First-principles data

SiO2 (amorphous, 4.1 surface OH per nm²), reacted AlEt3 (split into C4H10Al (on O) and C2H5 (on Si)), surface coverage 0.69 nm⁻² by r2SCAN on r2SCAN+rVV10 geometries (remark: one small patch, and a learned potential made the glass; the surface is metastable, as it has a lower form; other products may be lower) -> E_vac(with adsorbate) − E_vac(without adsorbate) -0.23 eV